DFT results

formula; case; theory; remark; thermochemical onset at 0 K [eV]
gas-phase dissociative ionization e⁻ + Ru(cod)(CO) → Ru(cod)⁺ + CO + 2 e⁻; cod: 1,5-cyclooctadiene; ωB97M-V//ωB97X-D3(BJ); "not checked against measurements; far from the other functionals"; 7.58
electron-impact fragmentation of MoH4 gas into a rearranged MoH3⁺ cation and the atomic anion H⁻; -; ωB97M-V//ωB97X-D3(BJ); not checked against measurements; 9.19
the gas-phase dissociative ionization e⁻ + WOF → WO⁺ + F + 2 e⁻; -; B2GP-PLYP-D3(BJ)//ωB97X-D3(BJ); not checked against measurements; 13.68
SOBr2 + O⁻ channel of DEA to gaseous SO2Br2; -; PBE0-D3(BJ)//ωB97X-D3(BJ); not checked against measurements; 2.56
the gas-phase dissociative ionization e⁻ + MoOF4 → MoF4 + O⁺ + 2 e⁻; -; CCSD(T)//ωB97X-D3(BJ); "not checked against measurements; some of this molecule's thresholds have a large triples correction"; 19.51
dissociative electron ionisation of an isolated BH(NH2) molecule into BH⁺, neutral NH2 and 2 outgoing electrons; -; PBE0-D3(BJ)//ωB97X-D3(BJ); not checked against measurements; 14.86
gas-phase dissociative electron attachment e⁻ + allyl → CH2CHCH⁻ + H; parent molecule: allyl radical; r2SCAN-D4//ωB97X-D3(BJ); not checked against measurements; 3.84
dissociative attachment process e + NbI4 → I + NbI3⁻ in the gas phase; -; r2SCAN-D4//ωB97X-D3(BJ); not checked against measurements; 0.45
GeH + Br⁻ channel of DEA to gaseous GeHBr; -; r2SCAN-D4//ωB97X-D3(BJ); not checked against measurements; 0.21
gas-phase dissociative electron attachment e⁻ + InCl2(SMe) → InCl(SMe) + Cl⁻; -; PBE0-D3(BJ)//ωB97X-D3(BJ); not checked against measurements; 0.19
the gas-phase dissociative ionization e⁻ + TiCl3(NH3) → TiCl3⁺ + NH3 + 2 e⁻; -; r2SCAN-D4//ωB97X-D3(BJ); not checked against measurements; 9.83
the gas-phase dissociative ionization e⁻ + MoBr2(CO)4 → MoBr(CO)4⁺ + Br + 2 e⁻; -; ωB97M-V//ωB97X-D3(BJ); "not checked against measurements; a ground state's spin is unsure"; 10.56
the gas-phase dissociative electron attachment e⁻ + MoCp2Br → MoCp2 + Br⁻; -; r2SCAN-D4//ωB97X-D3(BJ); not checked against measurements; -0.30
reaction SiHClBrI(g) + e⁻ → SiHBrI⁺(g) + Cl(g) + 2e⁻; -; CCSD(T)//ωB97X-D3(BJ); not checked against measurements; 11.99
electron-impact fragmentation of CrO2(OH)2 gas into the positive ion CrO2(OH)⁺ and the negative ion OH⁻; -; PBE0-D3(BJ)//ωB97X-D3(BJ); not checked against measurements; 12.07
gas-phase dissociative electron attachment e⁻ + SiMe2Br2 → SiMe2Br + Br⁻; -; CCSD(T)//ωB97X-D3(BJ); not checked against measurements; 0.87
Mo(CO)5 + Cl⁻ channel of DEA to gaseous MoCl(CO)5; -; ωB97M-V//ωB97X-D3(BJ); not checked against measurements; -0.76
the gas-phase dissociative electron attachment e⁻ + GaCl3(NMe3) → GaCl2(NMe3) + Cl⁻; -; ωB97M-V//ωB97X-D3(BJ); not checked against measurements; 0.98
ion-pair production in the gas phase (e + Fe(CO)3(OH2) → H2O⁺ + Fe(CO)3⁻ + e); -; r2SCAN-D4//ωB97X-D3(BJ); "not checked against measurements; a ground state's spin is unsure"; 11.30
e + Be(OH) → Be+ + OH- + e (ion-pair production, gas phase); -; CCSD(T)//ωB97X-D3(BJ); not checked against measurements; 12.01
the gas-phase dissociative electron attachment e⁻ + CFClBrI → CClBrI⁻ + F; -; PBE0-D3(BJ)//ωB97X-D3(BJ); not checked against measurements; 2.10
gas-phase dissociative electron attachment e⁻ + Mo(NMe2)4 → Mo(NMe2)3⁻ + NMe2; -; ωB97M-V//ωB97X-D3(BJ); not checked against measurements; 2.72
gas-phase dissociative electron attachment e⁻ + ZrCl3(OMe) → ZrCl3 + OCH3⁻; -; PBE0-D3(BJ)//ωB97X-D3(BJ); not checked against measurements; 3.45
gas-phase dissociative electron attachment e⁻ + ZnMeCl → ZnCl⁻ + CH3; -; r2SCAN-D4//ωB97X-D3(BJ); not checked against measurements; 0.96